crystal  space group  theory  remark  result  experimental value
hexagonal Zr2MgN  P6_3/mmc  r²SCAN+rVV10  -  net magnetization 0.00 Bohr magnetons per atom  -
Ca(BH4)2  P41212  hybrid DFT (HSE06)  -  calculated direct band gap 7.67 eV; density ρ 0.88 g cm⁻³; decomposition energy ΔEd (compound minus competing phases) 12 meV atom⁻¹  Ca(BH4)2 (phase not stated): density = 1.069 g/cm³
tetragonal Sn2KI5  I4/mcm  r²SCAN+rVV10  -  E_form -0.81 eV/atom  -
monoclinic MnMgF4  P2_1/c  r²SCAN+U+rVV10  -  calculated energy gap 4.33 eV  -
orthorhombic ordered Cs0.625Na0.375Br  Pmmm  r²SCAN+rVV10  -  calculated direct band gap 3.99 eV  -
K3VO4  I-42m  hybrid DFT (HSE06)  -  calculated energy gap 5.19 eV  -
hexagonal Rh6ZrSi4  P-6m2  DFT (r2SCAN)  -  E_form -0.97 eV/atom  -
L12 Zn3Nb  -  DFT (r2SCAN)  -  density ρ 8.08 g cm⁻³; decomposition energy ΔEd (compound minus competing phases) -25 meV atom⁻¹; E_coh per atom 2.91 eV/atom; density of states at the Fermi level 0.32 per eV per atom  -
Ba4Rh5Zn3  Amm2  DFT (r2SCAN)  -  net magnetization 0.00 Bohr magnetons per atom  -
tetragonal Au7Pt2Li3  P4/mmm  DFT (r2SCAN)  -  net magnetization 0.00 Bohr magnetons per atom  -
Na4SnO4  P-1  DFT (r2SCAN)  -  calculated direct band gap 2.75 eV  -
Pb2ZrTiO6  I4mm  r²SCANh  -  average volume per atom 13.5 A^3/atom  -
triclinic GaFe3BaS7  P1  DFT (r2SCAN)  -  net magnetization 0.42 Bohr magnetons per atom  -
rhombohedral manganese disulfide  R-3m  r²SCAN+rVV10  -  E_form -0.80 eV/atom  MnS2 (Pa-3): formation enthalpy = -223.9 kJ/mol (298 K)
trigonal ZrMg2I6  P3m1  hybrid DFT (HSE06)  -  calculated energy gap 1.20 eV  -
monoclinic AgTlRb2S2  C2  DFT (r2SCAN)  -  average volume per atom 34.1 A^3/atom  -
monoclinic Si3I6Cl2  C2  rev-vdW-DF2  -  E_form -0.36 eV/atom  -
rhombohedral Cr2Rb3H9  R3m  r²SCAN+rVV10  -  net magnetization 0.00 Bohr magnetons per atom  -
cubic ordered Mg1.5Zn1.5N2  Pa-3  hybrid DFT (HSE06)  -  net magnetization 0.00 Bohr magnetons per atom  -
Cu2(CO3)Br2  C2  a study of an altermagnet's splitting in HSE06 (with r²SCAN+rVV10's k-mesh correction)  from a coarse k-mesh  HSE06 mean altermagnetic band splitting 0.097 eV  -
orthorhombic europium(II) metaborate  Aea2  DFT (r2SCAN)  -  density ρ 4.62 g cm⁻³; decomposition energy ΔEd (compound minus competing phases) 7 meV atom⁻¹; E_coh per atom 6.57 eV/atom  EuB2O4 (Pbcn): density = 4.61 g/cm³
Cs3CuOTe  P21/m  DFT (r2SCAN)  -  E_form -1.16 eV/atom  -
orthorhombic Ni2NaTeO6  Ama2  r²SCAN+rVV10  -  E_form -1.30 eV/atom  -
monoclinic ZrICl  C2/m  an optimally tuned hybrid (PBE-based)  -  tuned percentage of short-range HF exchange 7.1 %; ⟨r²⟩ − ⟨r⟩² of the Wannier function used for tuning 7.27 Å²  -